Calculations on orthorhombic Nb$_2$Pt$_3$ [Immm] with DFT-r2SCAN yield a states at Fermi level with spin-orbit coupling of 0.57 per eV per atom and a cohesive energy with spin-orbit coupling of 6.34 eV/atom.
With DFT-r2SCAN, we obtain for PbSb2O6-type calcium metaantimonate(0001) [P-31m] (terminated by half a layer of Ca, with 3 O beneath) a surface energy of 0.92 J/m².
With r2SCAN+rVV10 with HSE06 band edges, we obtain for N on O's site in Pb2Ti3O8 [C2/m] (site 4i at 0.09 0 0.4) (remark: further charges may be stable) a transition level above valence band (+1/-1) of 0.43 eV and a transition level below conduction band (+1/-1) of 2.39 eV.
Calculations on a $\mathrm{V_{Ta}}$ center in sulvanite-type copper tantalum sulfide [P-43m] with r2SCAN with HSE06 band edges (remark: further charges may be stable) yield a unpaired electrons (charge +1) of 0.00, a unpaired electrons (charge 0) of 1, a unpaired electrons (charge -1) of 2, a unpaired electrons (charge -2) of 1 and a unpaired electrons (charge -3) of 0.00.
With DFT-r2SCAN, we obtain for the (110) surface of ScCu4Sn [F-43m] (ending in half a plane of Cu over ScCu2Sn) an outer atoms move out from slab middle (Cu) of -0.26 Å.
Calculations on hexagonal Sr$_6$GaN$_5$(10-12) [P6$_3$/mcm] (Sr-terminated, with N beneath, from the bulk band edges) with DFT-r2SCAN yield an ionization potential of 2.23 eV.
Calculations on trigonal RbW$_3$Cl$_9$(10-10) [P-3] (terminated by 2 Cl, with Cl beneath, from the bulk band edges) with DFT-HSE06 yield an ionization potential of 5.81 eV.
With r2SCAN with HSE06 band edges, we obtain for a $\mathrm{V_{O}}$ center in rhombohedral YBiO$_3$ [R3c] (remark: further charges may be stable) an emission width at 300 K (hole capture at charge 0) of 0.52 eV.
With DFT-r2SCAN, we obtain for the $\mathrm{N_{O}}$–$\mathrm{Y_{Ge}}$ pair in α-quartz germanium dioxide [P3$_1$21] (remark: N_O–Y_Ge can rearrange into a lower defect; Y_Ge can rearrange into a lower defect) a binding energy (positive if they attract) (N_O(0) + Y_Ge(0) → N_O–Y_Ge(0)) of 1.11 eV, a binding energy (positive if they attract) (N_O(0) + Y_Ge(-1) → N_O–Y_Ge(-1)) of -0.44 eV and a binding energy (positive if they attract) (N_O(-1) + Y_Ge(-1) → N_O–Y_Ge(-2)) of -0.58 eV.
Calculations on triclinic C$_5$H$_{16}$Cl$_2$MgO$_9$P$_2$(001) [P-1] (H-terminated, with half a layer of H and H beneath, from the bulk band edges) with DFT-HSE06 yield an ionization potential of 7.24 eV.
With DFT-r2SCAN, we obtain for hexagonal Sc$_2$In(10-10) [P6$_3$/mmc] (terminated by half a layer of Sc, with ScIn beneath) an outer atoms move out from slab middle (Sc) of -0.36 Å.
Calculations on monoclinic BaAl$_4$O$_7$(001) [C2/c] (O-terminated, with O and Al$_2$O beneath) with DFT-r2SCAN yield a surface energy of 1.27 J/m².
With DD-RSH-CAM, we obtain for a $\mathrm{Be_{Y}}$ center in C-type yttrium oxide (8a (0, 0, 0)) a zero phonon line (electron capture at charge 0) of 4.49 eV, a relaxation energy (electron capture at charge 0) of 1.45 eV, a mean phonon energy (electron capture at charge 0) of 49 meV, a lower bound on the Huang Rhys factor (electron capture at charge 0) of 29.7, a classical barrier to nonradiative capture (electron capture at charge 0) of 1.60 eV and an emission peak if radiative (electron capture at charge 0) of 3.04 eV.
With r2SCAN with HSE06 band edges, we obtain for Zn vacancy in Zn2As2O7 [C2/c] (site 8f at 0.18 0.31 0.71) a transition level above valence band (-1/-2) of 2.02 eV and a transition level below conduction band (-1/-2) of 2.18 eV.
With DFT-r2SCAN, we obtain for trigonal lithium hexafluorozirconate(0001) (terminated by half a layer of Li, with 3 F beneath, from the bulk band edges) an ionization potential of 8.36 eV.
With DFT-HSE06, we obtain for Ga vacancy in Ga4SnS7 [Pc] (site 2a at 0.5 0.07 0.0) (remark: further charges may be stable) a transition level above valence band (+3/+1) of 0.43 eV, a transition level below conduction band (+3/+1) of 2.81 eV, a transition level above valence band (+1/-1) of 0.82 eV, a transition level below conduction band (+1/-1) of 2.42 eV, a transition level above valence band (-1/-3) of 1.75 eV and a transition level below conduction band (-1/-3) of 1.50 eV.
With DFT-HSE06, we obtain for diffusion of interstitial Zn in ordered ferroelectric Hf$_{0.5}$Zr$_{0.5}$O$_2$ (net charge 0) a migration barrier (along [1 0 0]) of 1.73 eV.
Calculations on a random alloy of Nb0.75V2.25B2 [P4/mbm] with DFT-r2SCAN yield a formation energy of -0.71 eV per atom.
Calculations on the $\mathrm{N_{O}}$–$\mathrm{N_{O}}$ pair in α-tin monoxide [P4/nmm] with DFT-HSE06 yield a binding energy (positive if they attract) (Fermi level at the valence band's top) of -0.30 eV, a binding energy (positive if they attract) (Fermi level at mid-gap) of -0.30 eV, a binding energy (positive if they attract) (Fermi level at the conduction band's bottom) of -0.30 eV and a binding energy (positive if they attract) (between neutral defects) of -0.30 eV.
With DFT-HSE06, we obtain for the (120) surface of ZnAlON [Pca21] (ending in Zn0.5O0.5 (out of ZnAlON) over Zn0.5AlO0.5N (out of ZnAlON) and ZnAlON, from the bulk band edges) an ionization potential of 6.78 eV.
Calculations on a $\mathrm{H_{i}}$ center in wurtz-stannite Cu$_2$MgSiS$_4$ (growth conditions most conducive to defect formation) with r2SCAN with HSE06 band edges yield a formation energy with Fermi level at valence band top (charge +1) of 0.84 eV and a formation energy with Fermi level at valence band top (charge -1) of 3.35 eV.
With DFT-r2SCAN, we obtain for a $\mathrm{V_{O}}$[0] center in monoclinic Ba$_5$Si$_8$O$_{21}$ [C2/c] (4e site (0, 0.95, 0.25), under O-rich conditions) a formation energy of 5.33 eV.
With DFT-r2SCAN, we obtain for a $\mathrm{V_{Ga}}$[0] center in tetragonal MgGa [I4$_1$/a] (Ga-rich) a unrelaxed formation energy of 1.14 eV.
Calculations on monoclinic Ba$_3$Zn$_6$Si$_4$TeO$_{20}$(100) [C2/m] (terminated by 3 O, with BaZn$_2$Te beneath, from the bulk band edges) with DFT-HSE06 yield an ionization potential of 7.56 eV.